Simulation summary

LaFe2C2 (space group #69) by HSE06 => calculated VBM–CBM gap 0.00 eV
Ta3B2 (space group #127) by r2SCAN+D3(BJ)+SOC => calculated VBM–CBM gap 0.00 eV
Cs4AgI3 (space group Cmmm), at 2 GPa by HISS+SOC => calculated VBM–CBM gap 2.61 eV
HgZn3S2Se2 (space group #35) by HSE06 => calculated VBM–CBM gap 1.81 eV
BaScSiF (space group #129), ε_biax = -1.5% in the (100) plane by LDA => calculated VBM–CBM gap 0.38 eV
In2Ga2AsSb3 (space group #156) by PBEsol => calculated VBM–CBM gap 0.00 eV
MgCd3Te4 (space group #121) by mTASK => calculated VBM–CBM gap 2.70 eV
BaHfAs2O8 (space group #147) by SCAN => calculated VBM–CBM gap 4.68 eV
Nb3Ta2Mo2 (space group #166) by HSE06 => calculated VBM–CBM gap 0.00 eV
SrAgNiZn (space group #160), using the SrIrNiZn cell parameters by MS2 => calculated VBM–CBM gap 0.00 eV
face-centered cubic gold, -3% [001] uniaxial strain by HISS => calculated VBM–CBM gap 0.00 eV [measured: unstrained Au (Fm-3m): band gap 0 eV (a metal, no gap)]
CaScAg2Pb2 (space group #164), using the CaScCu2Pb2 cell parameters by r2SCAN => calculated VBM–CBM gap 0.00 eV
Ta2Nb2W4B3C (space group Cm) by HSE06 => calculated VBM–CBM gap 0.00 eV
Ti6SeO5 (space group #189), ε_biax = +2% in the (10-10) plane by optB86b-vdW => calculated VBM–CBM gap 0.00 eV
CaGeF6 (space group #148), using the SrGeF6 cell parameters by HSE06 (remark: doubtful) => calculated VBM–CBM gap 8.36 eV
SnGe3O4 (space group #6) by TASK => calculated VBM–CBM gap 1.55 eV
LiZrIrGe (space group F-43m) by r2SCAN => calculated VBM–CBM gap 1.86 eV
LaNb2Ru3 (space group P4/mmm) by HSE03 => calculated VBM–CBM gap 0.00 eV
Mg3Al3Sb3SO2 (space group #8) by AM05 (remark: doubtful: the cell's symmetry or starting geometry may have kept it from a lower structure) => calculated VBM–CBM gap 0.00 eV
CdI2-type SiS2 (space group P-3m1) by B3PW91 => calculated VBM–CBM gap 2.64 eV
ScInGaN3 (space group #156) by SCAN0 => calculated VBM–CBM gap 3.80 eV
BeMg4SSe4 (space group #160) by optB86b-vdW => calculated VBM–CBM gap 2.63 eV
In2Se (indium(I) selenide) (space group #164), ε_biax = -1% in the (11-20) plane by r2SCAN => calculated VBM–CBM gap 0.00 eV
MgIn2O4 (space group Imma) by HLE17 => calculated VBM–CBM gap 2.30 eV
Zn4SSe3 (space group #8) by HSE06 => calculated VBM–CBM gap 2.50 eV
Li2CrOF5 (space group Cm) by HSE06 => calculated VBM–CBM gap 4.34 eV
LiGaSeS (space group #24) by rev-vdW-DF2 => calculated VBM–CBM gap 2.30 eV
GeSiO4 (space group #65) by WC => calculated VBM–CBM gap 2.87 eV
InGa3As4 (space group I-42m) by vdW-DF3-opt2 => calculated VBM–CBM gap 0.00 eV [measured: In0.25Ga0.75As (alloy, F-43m): band gap 1.18 eV (film, strained on GaAs, optical measurement)]
Cs5F4I (space group C2/m) by mTASK => calculated VBM–CBM gap 7.30 eV
Li2MgZnN2 (space group R3m) by HSE06 => calculated VBM–CBM gap 2.63 eV
D03-ordered triiron aluminide, ε_biax = +1% in the (001) plane by HSE06 => calculated VBM–CBM gap 0.00 eV [measured: unstrained Fe3Al (Fm-3m): band gap 0 eV (metallic, no gap)]